Simulation summary

| crystal | case | functional | ΔE_O (RPBE) [eV] |
|---|---|---|---|
| cubic perovskite NiO3Sr | (211) surface | RPBE | 2.22 |